DFT results

Calculations on Si-H bond cleavage in SiH(SiH3)2-H (Si cluster model) by aqueous HCl (3 additional explicit water molecules, 1 M preassociated etchant, direct pathway without adduct formation) with ωB97M-V/SMD//B3LYP-D4 (remark: this method missed its lab check; the change with temperature is unreliable) yield an effective activation Gibbs energy at 80 °C (maximum rise above the lowest preceding minimum, reactants included) of 114.2 kJ/mol and a decadic logarithm of the Eyring–Polanyi rate per bond in s⁻¹ at 80 °C with the pre-formed etchant complex at 1 mol dm⁻³ of -4.0. Calculations on H3PO4-mediated hydrolytic B-O cleavage of BF2-OSi(OH)3 (a cluster representing borosilicate glass) in water (with 3 extra explicit water molecules and 1 M etchant, via an associative route) with ωB97M-V/SMD//B3LYP-D4 (remark: this method missed its lab check; the change with temperature is unreliable) yield a largest free energy barrier at 80 °C measured from the reactants or any preceding on- or off-pathway minimum of 37.8 kJ/mol, a decadic logarithm of the Eyring–Polanyi rate per bond in s⁻¹ at 80 °C with etchant at 1 mol dm⁻³ of 7.3, a largest free energy barrier at 160 °C measured from the reactants or any preceding on- or off-pathway minimum of 43.7 kJ/mol and a decadic logarithm of the Eyring–Polanyi rate per bond in s⁻¹ at 160 °C with etchant at 1 mol dm⁻³ of 7.7. Calculations on the reaction of the OH⁻ anion with Ge(OH)3–OGe(OH)3 (model compound for GeO2) that cleaves the Ge–O linkage in water (with 3 extra explicit water molecules and 1 M etchant, via an associative route) with ωB97M-V/SMD//B3LYP-D4 (remark: this method missed its lab check; the change with temperature is unreliable) yield an effective activation Gibbs energy at 80 °C (maximum rise above the lowest preceding minimum, reactants included) of 41.1 kJ/mol and a decadic logarithm of the Eyring–Polanyi rate per bond in s⁻¹ at 80 °C with etchant at 1 mol dm⁻³ of 6.8. With ωB97M-V/SMD//B3LYP-D4, we obtain for the aqueous cleavage of the Si-Si bond of SiH(SiH3)2-SiH3 (a cluster model of silicon) by HF2⁻ with NH4⁺ (3 further explicit waters, etchant at 1 mol/L, its parts already together, associative path) (remark: this method missed its lab check; the change with temperature is unreliable) an effective activation Gibbs energy at 80 °C (maximum rise above the lowest preceding minimum, reactants included) of 133.0 kJ/mol and a decadic logarithm of the Eyring–Polanyi rate per bond in s⁻¹ at 80 °C with the pre-formed etchant complex at 1 mol dm⁻³ of -6.8. Calculations on Si-O bond breaking by aqueous H3PO4 etchant in a SiF3-OB(OH)2 cluster model of BSG (borosilicate glass) (with 3 extra explicit water molecules and 1 M etchant, via an associative route) with ωB97M-V/SMD//B3LYP-D4 (remark: this method missed its lab check; the change with temperature is unreliable; rough, as its top isn't a saddle) yield an effective activation Gibbs energy at 80 °C (maximum rise above the lowest preceding minimum, reactants included) of 38.8 kJ/mol, a decadic logarithm of the Eyring–Polanyi rate per bond in s⁻¹ at 80 °C with etchant at 1 mol dm⁻³ of 7.1, an effective activation Gibbs energy at 160 °C (maximum rise above the lowest preceding minimum, reactants included) of 55.9 kJ/mol and a decadic logarithm of the Eyring–Polanyi rate per bond in s⁻¹ at 160 °C with etchant at 1 mol dm⁻³ of 6.2. With ωB97M-V/SMD//B3LYP-D4, we obtain for the reaction of the H2F3⁻ anion with SiF3–OSiH3 (model compound for SiO2) that cleaves the Si–O linkage in water (with 3 extra explicit water molecules and 1 M etchant, via an associative route) (remark: this method missed its lab check; the change with temperature is unreliable) an effective activation Gibbs energy at 80 °C (maximum rise above the lowest preceding minimum, reactants included) of 31.6 kJ/mol and a decadic logarithm of the Eyring–Polanyi rate per bond in s⁻¹ at 80 °C with etchant at 1 mol dm⁻³ of 8.2. With ωB97M-V/SMD//B3LYP-D4, we obtain for the aqueous cleavage of the Si-O bond of Si(OH)-O at a corner of the cube Si8O12, whose other corners bear H (a cluster model of SiO2) by HF2⁻ (with 3 extra explicit water molecules and 1 M etchant, via an associative route) (remark: this method missed its lab check; the change with temperature is unreliable) an effective activation Gibbs energy at 80 °C (maximum rise above the lowest preceding minimum, reactants included) of 62.6 kJ/mol and a decadic logarithm of the Eyring–Polanyi rate per bond in s⁻¹ at 80 °C with etchant at 1 mol dm⁻³ of 3.6. Calculations on the aqueous HF + H3O⁺ etch step on an oxidized Ge nitride surface (cluster Ge(OH)3-NHGe(OH)3, Ge-N bond broken) (reactants plus 3 explicit H2O, preformed etchant complex conc. 1 M, associative mechanism) with ωB97M-V/SMD//B3LYP-D4 (remark: this method missed its lab check; the change with temperature is unreliable) yield an effective activation Gibbs energy at 80 °C (maximum rise above the lowest preceding minimum, reactants included) of 33.2 kJ/mol and a decadic logarithm of the Eyring–Polanyi rate per bond in s⁻¹ at 80 °C with the pre-formed etchant complex at 1 mol dm⁻³ of 8.0. With ωB97M-V/SMD//B3LYP-D4, we obtain for Hf–O hydrolysis (cluster: Hf(OH)2F-OHf(OH)3, model for: HfO2, reagent and solvent: water) (hydrolysis pathway, in pure water, 3 extra water molecules treated explicitly) (remark: this method missed its lab check; the change with temperature is unreliable; the metal has fewer neighbors than in many solids, so may react far more easily than its film; the metal may hold too few waters; ωB97M-V's barriers on metals are below measured ones; forms with a further bridge, which can be much lower, were left out) an effective activation Gibbs energy at 80 °C (maximum rise above the lowest preceding minimum, reactants included) of 60.9 kJ/mol, a common logarithm of the transition-state theory (TST) rate per bond per second in pure water at 80 °C of 3.9, an effective activation Gibbs energy at 160 °C (maximum rise above the lowest preceding minimum, reactants included) of 63.3 kJ/mol and a common logarithm of the transition-state theory (TST) rate per bond per second in pure water at 160 °C of 5.3. With ωB97M-V/SMD//B3LYP-D4, we obtain for H3O⁺-mediated Si–N bond hydrolysis in Si(OH)3–NHBH2 (SiBN cluster model) in aqueous solution (with 3 extra explicit water molecules and 1 M etchant, via an associative route) (remark: this method missed its lab check; the change with temperature is unreliable; probably too high, as the hydronium must stay beside the bond; ωB97M-V's Si-N barriers are far below those from measured etch rates) an effective activation Gibbs energy at 80 °C (maximum rise above the lowest preceding minimum, reactants included) of 100.6 kJ/mol, a decadic logarithm of the Eyring–Polanyi rate per bond in s⁻¹ at 80 °C with etchant at 1 mol dm⁻³ of -2.0, an effective activation Gibbs energy at 160 °C (maximum rise above the lowest preceding minimum, reactants included) of 114.1 kJ/mol and a decadic logarithm of the Eyring–Polanyi rate per bond in s⁻¹ at 160 °C with etchant at 1 mol dm⁻³ of -0.8. Calculations on the wet-etch step in which aqueous OH⁻ breaks the Ge-Si bond of Ge(OSiH3)2(SiH3)-SiH3 (cluster model for SiGe with native oxide on top) (with 3 extra explicit water molecules and 1 M etchant, via an associative route) with ωB97M-V/SMD//B3LYP-D4 (remark: this method missed its lab check; the change with temperature is unreliable; rough, as its top isn't a saddle; ωB97M-V's barriers for Ge and SiGe are far above those from measured etch rates) yield an effective activation Gibbs energy at 80 °C (maximum rise above the lowest preceding minimum, reactants included) of 79.4 kJ/mol and a decadic logarithm of the Eyring–Polanyi rate per bond in s⁻¹ at 80 °C with etchant at 1 mol dm⁻³ of 1.1. With ωB97M-V/SMD//B3LYP-D4, we obtain for Ge–O scission by HF(aq) + H3O⁺(aq) in the Ge(OH)2F-OSiH3 cluster representing the oxide of SiGe (reactants plus 3 explicit H2O, preformed etchant complex conc. 1 M, associative mechanism) (remark: this method missed its lab check; the change with temperature is unreliable) an effective activation Gibbs energy at 80 °C (maximum rise above the lowest preceding minimum, reactants included) of 42.3 kJ/mol and a decadic logarithm of the Eyring–Polanyi rate per bond in s⁻¹ at 80 °C with the pre-formed etchant complex at 1 mol dm⁻³ of 6.6.